Cs₂SnCl₃Br (I4mm); GGA-PBEsol; hole effective mass (harmonic mean over directions): 0.191 m₀; Hill shear modulus: 6.98 GPa; modulus of elasticity (Hill average): 18.51 GPa; elastic stiffness coefficient c11: 42.12 GPa; elastic stiffness coefficient c12: 5.48 GPa
Ti₂NiPtGe₂ (P4̄m2); HSE; incompressibility: 168 GPa
La₂NBi(100) (P4/nmm), thickness t = 7.2 Å; BEEF-vdW; electron affinity: 3.1 eV
LaCu2F6 (C2/m), (010) surface, 8.1 Å film; HISS (remark: doubtful: it includes the strain energy of another functional's geometry); surface formation energy: 0.2 J m-2
CdSiAsP (I2₁2₁2₁); r²SCAN; volume: 23 A^3/atom
Li₂CoGeS₄ (Pc), neutral native sulfur interstitial (Sᵢ), periodic cell with 32 atoms; SOGGA; calculated gap between the highest occupied and lowest unoccupied levels: 0.147 eV
Mg₂NiAl₃ (P6₃/mmc), neutral vacancy on the magnesium sublattice (V_Mg), periodic cell with 36 atoms; r²SCAN; mean radial displacement of the defect's first coordination shell (positive outward): -0.010 Å; greatest distance moved by any host atom: 0.132 Å
Na₂LiCoH₆ (P3̄m1), neutral cobalt-on-lithium antisite defect (Co_Li), periodic cell with 60 atoms; HSE; mean radial displacement of the defect's first coordination shell (positive outward): -0.069 Å; greatest distance moved by any host atom: 0.083 Å
ZnTe (Pmmn), (010) surface, 13.2 Å film; r²SCAN; electron affinity: 3.3 eV [measured: ZnTe (F-43m): electron affinity 3.5 eV (300 K)]
TiNb2Mo (Fm-3m), (110) surface, 9.1 Å film; HISS; mean density of states in a window of roughly ±0.2 eV centred on EF: 1.020 states/eV per atom
HgGeSe (P2₁/m); SCAN+rVV10 (remark: doubtful: it includes the strain energy of another functional's geometry); ΔEf: -0.1 eV/atom
Hf₄SnC₂As (P6̄m2), neutral vacancy on the carbon sublattice (V_C), supercell size: 32 atoms, reference: pure elements; GGA-PBEsol; ΔEf: 3.2 eV
LiBi4Nb3O14 (C2/c), neutral O vacancy (site 3 of 7), 44-atom cell, from the pure elements; WC (remark: doubtful: it includes the strain energy of another functional's geometry); ΔEf: 4.4 eV
AgS₂ (Cc), neutral vacancy on the sulfur sublattice (V_S) (site 4 of 4), supercell of 36 atoms, under sulfur-rich conditions; vdW-DF2 (remark: doubtful: it includes the strain energy of another functional's geometry); ΔEf: 0.2 eV
InAlO₃ (R3c); GW (G0W0@r2SCAN); calculated lowest direct bandgap: 4.468 eV
BiGaTeO₆(112̄0) (P312), thickness t = 7.8 Å; HSEsol+SOC; ionization potential (IP): 7.9 eV
YbPb(110) (P4/mmm), thickness t = 7.5 Å; GGA-PBEsol (remark: doubtful); mean density of states in a window of roughly ±0.2 eV centred on EF: 2.411 states/eV per atom
Cd₂HfTiO₆ (R3); LDA+U (remark: doubtful: it includes the strain energy of another functional's geometry); enthalpy of mixing ΔH_mix from the R3̄ end members CdHfO₃ and CdTiO₃: 2.891 meV per atom
Ta₆PdPt (Pm3̄); MACE-MPA-0 (machine-learned potential); incompressibility: 258 GPa
PuRh₃(111) (Pm3̄m), thickness t = 9.1 Å; GGA-PBEsol; E_vac − EF: 4.1 eV
HfGeO₄ (I4₁/amd); GGA-PBEsol; ΔEf: -2.7 eV/atom
CaIrGa₃(100) (I4mm), thickness t = 8.4 Å; PET-MAD-S 1.6 (machine-learned potential); surface formation energy: 0.9 J m-2
BaCa3Pd (Pm-3m), neutral B interstitial, 40-atom cell; v2-sregTM; mean density of states in a window of roughly ±0.4 eV centred on EF: 0.900 states/eV per atom
Ca₆Pt₅Au (Immm); MACE-MPA-0 (machine-learned potential); ΔEf: -0.9 eV/atom